## BaF₆V [P-1]
r2SCAN+U results
volume: 14 Å^3/atom

## ordered Ga₀.₅Al₀.₅Sb₀.₅As₀.₅ [R3m], at 300 K
r2SCAN+rVV10 results
lattice thermal conductivity: 28 W/m·K
κL (isotopically pure): 29 W/m·K
lattice thermal conductivity at a grain size of 100 nm: 11 W/m·K
lattice component of thermal diffusivity: 19 mm²/s
constant-volume heat capacity: 1.47 MJ/(m³ K)
heat-capacity-weighted mean anharmonic linewidth relative to frequency (%): 0.41

## Sr3CuPtO6 [C2/c]
DFT-r2SCAN results
rms vibrational amplitude of Sr in the a direction at 298 K: 0.078 angstrom
rms displacement of Sr along the b axis at 298 K: 0.080 angstrom
square root of the c-axis mean-square displacement (MSD) of Sr at 298 K: 0.074 angstrom
rms vibrational amplitude of Cu in the a direction at 298 K: 0.070 angstrom
rms displacement of Cu along the b axis at 298 K: 0.091 angstrom
square root of the c-axis mean-square displacement (MSD) of Cu at 298 K: 0.069 angstrom

## AgHoSe₂ [P2₁2₁2₁]
DFT-r2SCAN results
elastic modulus c11: 82.0 GPa
elastic modulus c12: 39.1 GPa
elastic modulus c13: 45.2 GPa
elastic modulus c22: 83.7 GPa
elastic modulus c23: 48.7 GPa
elastic modulus c33: 101 GPa